DFT results

CoIrGa6 (Pmn2_1) / LDA / density of states within about 0.4 eV of the Fermi level: 0.333 states/eV per atom
VHfS4 (P2/m), nanosheet, N = 2 layers / LDA / net magnetic moment: 0.07 μB per atom
CoNiTi2O6 (R3) / r²SCAN / density of states within about 0.4 eV of the Fermi level: 0.596 states/eV per atom / spin polarisation near the Fermi level: -13.39 % / largest spin moment on one atom: 2.559 μB
K4BePAs (R3m) / RPBE+D3 / calculated smallest direct gap: 1.237 eV